BiYS3 [#62]
functional: r2SCAN+rVV10
computed band gap: 1.91 eV

V2LaSr5O7N3 [#4]
functional: r2SCAN
density: 4.83 g/cm³
energy above competing phases: 105 meV/atom
cohesive energy: 5.65 eV/atom